IGZO (InGaZnO$_4$) (P2/m, #10), O$_{\mathrm{i}}$-Si$_{\mathrm{Ga}}$ complex, Ga and Zn ordered in rows, charge +1, on the O site with 1 Ga at 1.94 Å and 3 In at 2.21 to 2.23 Å, atom: Zn with 5 O at 1.94 to 2.41 Å, 3.1 Å from the defect | PBEsol ΔSCF on r2SCAN geometries (remark: such values missed their lab check, which had only other elements) | Zn 2p XPS chemical shift relative to the defect-free host 0.49 eV